First-principles data

According to GGA-PBEsol, a (010)-oriented CuCd2GaS4 surface (space group Cm) (3.9 Å film) has an ionization energy of 5.36 eV.